Calculated properties

With SCAN, we obtain for Hf2Nb2Al3 (P6/mmm) (on the lattice of Hf2Zr2Al3) a calculated band gap of 0.00 eV. Calculations on GeSbTe3 (P2_1/m) with HSE06 hybrid DFT (remark: doubtful: it includes the strain energy of another functional's geometry) yield a formation energy of -0.04 eV per atom. Calculations on In4Ga2Sb5As (P3m1) with r2SCAN meta-GGA yield a volume of 32.0 Å³ per atom. With MACE-MPA-0 (machine-learned potential), we obtain for YZnSn2 intermetallic (P4/nmm) (-0.5% equibiaxial strain in (001)) a volume of 23.4 Å³ per atom.